First-principles data

DFT-r2SCAN predicts that Hf4NiGaN2 (space group P-6m2) (on the lattice of Hf4ZnGaN2) has a mean NN distance of 2.404 angstrom and an average nearest-neighbor distance at the 12-coordinate Ni site of 2.971 angstrom.
PET-OMat-S (machine-learned potential) gives TaNi6Si (space group P4/mmm) a B0 of 219 GPa.